Computed values

formula & space group & functional & result \\
\hline
FrBe$_4$As$_3$ (francium beryllium arsenide) & P4/mmm, no. 123 & HSE06 & calculated E$_g$^dir 1.32 eV; calculated band-gap energy (incl. SOC) 1.02 eV; calculated minimum direct band gap with spin-orbit coupling 1.19 eV \\
LaZn$_2$As$_2$ (lanthanum zinc arsenide) & P$\bar{3}$m1, no. 164 & r²SCAN & volume-normalized absorption cross section of a small nanosphere in water (400–700 nm) 11 μm²/μm³; volume-normalized absorption cross section of a small nanosphere in water (700–1350 nm) 9.3 μm²/μm³ \\
Sc-Cr-Al compound ScCr$_4$Al$_8$ & I4/mmm, no. 139 & r²SCAN & ρ × λ (worst axis) 59.9 ×10⁻¹⁶ Ω m² \\
Ba-Pd-Sn compound Ba$_3$Pd$_4$Sn$_4$ & Immm, no. 71 & r²SCAN & G 18.3 GPa; E 49.8 GPa; Poisson's ratio 0.36; crystal density 7.18 g/cm³; bulk modulus under hydrostatic loading 58.0 GPa; universal anisotropy factor A$_U$ 0.95 \\